Q: What does DFT (r2SCAN) give for Sc₂IrIn (P4/mmm)?
A: The field gradient Vzz (Sc) is 0.13 ×10²¹ V/m², the field gradient's asymmetry (Sc) is 0.00, the quadrupole coupling size (Sc) is 0.684 MHz, the highest NQR line (Sc) is 0.146 MHz, the field gradient Vzz (In) is -7.86 ×10²¹ V/m² and the field gradient's asymmetry (In) is 0.00.

Q: What does r2SCAN+U give for TlPuSn₂I₈ (P2/m)?
A: The field gradient Vzz (Tl) is 5.08 ×10²¹ V/m², the field gradient's asymmetry (Tl) is 0.77, the field gradient Vzz (Sn) is -3.08 ×10²¹ V/m² and the field gradient's asymmetry (Sn) is 0.50.

Task: estimate the DFT (r2SCAN) result for RbTlPbF6 (P312).
Answer: field gradient Vzz (Pb) 14.6 ×10²¹ V/m², field gradient's asymmetry (Pb) 0.00, field gradient Vzz (F) 9.05 ×10²¹ V/m² and field gradient's asymmetry (F) 0.35

Task: estimate the DFT (r2SCAN) result for FeNi₆Pd (P4/mmm).
Answer: field gradient Vzz (Fe) -1.29 ×10²¹ V/m², field gradient's asymmetry (Fe) 0.00, field gradient Vzz (Pd) -1.37 ×10²¹ V/m², field gradient's asymmetry (Pd) 0.00, quadrupole coupling size (Pd) 21.9 MHz and highest NQR line (Pd) 6.58 MHz

Q: What does DFT (r2SCAN) give for LiAuAl (P63/mmc)?
A: The field gradient Vzz (Li) is 0.01 ×10²¹ V/m², the field gradient Vzz (Al) is 2.04 ×10²¹ V/m², the field gradient's asymmetry (Al) is 0.00, the quadrupole coupling size (Al) is 7.24 MHz and the highest NQR line (Al) is 2.17 MHz.

Q: What does DFT (r2SCAN) give for MgInSn (I4mm)?
A: The field gradient Vzz (Mg) is 0.13 ×10²¹ V/m², the field gradient's asymmetry (Mg) is 0.00, the quadrupole coupling size (Mg) is 0.636 MHz, the highest NQR line (Mg) is 0.191 MHz, the field gradient Vzz (In) is -0.63 ×10²¹ V/m² and the field gradient's asymmetry (In) is 0.00.

Task: estimate the DFT (r2SCAN) result for YAu₈Al₂ (C2/m).
Answer: field gradient Vzz (Y) -4.05 ×10²¹ V/m², field gradient's asymmetry (Y) 0.09, field gradient Vzz (Al) -1.13 ×10²¹ V/m², field gradient's asymmetry (Al) 0.80, quadrupole coupling size (Al) 4.01 MHz and highest NQR line (Al) 1.10 MHz

Task: estimate the DFT (r2SCAN) result for ZrPd₁₂In₃ (P4/mmm).
Answer: field gradient Vzz (Zr) -0.01 ×10²¹ V/m²

Q: What does r2SCAN+rVV10 give for RbAgTe (Pmma)?
A: The field gradient Vzz (Rb) is 3.65 ×10²¹ V/m², the field gradient's asymmetry (Rb) is 0.21, the quadrupole coupling size (Rb) is 11.8 MHz, the highest NQR line (Rb) is 5.93 MHz, the field gradient Vzz (Ag) is -18.7 ×10²¹ V/m² and the field gradient's asymmetry (Ag) is 0.18.

Q: What does DFT (r2SCAN) give for zinc silicate-II?
A: The field gradient Vzz (Zn) is 3.40 ×10²¹ V/m², the field gradient's asymmetry (Zn) is 0.86, the quadrupole coupling size (Zn) is 10.0 MHz, the highest NQR line (Zn) is 2.72 MHz, the field gradient Vzz (Si) is 0.23 ×10²¹ V/m² and the field gradient's asymmetry (Si) is 0.00.

Task: estimate the DFT (r2SCAN) result for ScMn₂Ge₂ (I4/mmm).
Answer: field gradient Vzz (Sc) -1.19 ×10²¹ V/m², field gradient's asymmetry (Sc) 0.40, quadrupole coupling size (Sc) 6.34 MHz, highest NQR line (Sc) 1.34 MHz, field gradient Vzz (Mn) 1.49 ×10²¹ V/m² and field gradient's asymmetry (Mn) 0.34

Q: What does DFT (r2SCAN) give for Sr₂Ni₅Si₄ (C2/m)?
A: The field gradient Vzz (Sr) is -2.87 ×10²¹ V/m², the field gradient's asymmetry (Sr) is 0.06, the quadrupole coupling size (Sr) is 21.2 MHz and the highest NQR line (Sr) is 3.53 MHz.

Q: What does r2SCAN+rVV10 give for Rb₂PuI₆ (P1̄)?
A: The field gradient Vzz (Rb) is -1.67 ×10²¹ V/m², the field gradient's asymmetry (Rb) is 0.18, the quadrupole coupling size (Rb) is 5.39 MHz and the highest NQR line (Rb) is 2.71 MHz.

Q: What does DFT (r2SCAN) give for SrPt₂Al₉ (I4₁/amd)?
A: The field gradient Vzz (Sr) is -0.52 ×10²¹ V/m², the field gradient's asymmetry (Sr) is 0.00, the quadrupole coupling size (Sr) is 3.84 MHz and the highest NQR line (Sr) is 0.639 MHz.

Q: What does DFT (r2SCAN) give for Sr₂Pd₆PTe (Pmmn)?
A: The field gradient Vzz (Sr) is 0.96 ×10²¹ V/m², the field gradient's asymmetry (Sr) is 0.15, the quadrupole coupling size (Sr) is 7.05 MHz, the highest NQR line (Sr) is 1.17 MHz, the field gradient Vzz (P) is -1.99 ×10²¹ V/m² and the field gradient's asymmetry (P) is 0.45.

Task: estimate the DFT (r2SCAN) result for Rh₂AuGa₂ (P4/mbm).
Answer: field gradient Vzz (Rh) -5.47 ×10²¹ V/m², field gradient's asymmetry (Rh) 0.26, field gradient Vzz (Ga) -3.96 ×10²¹ V/m², field gradient's asymmetry (Ga) 0.46, quadrupole coupling size (Ga) 16.4 MHz and highest NQR line (Ga) 8.48 MHz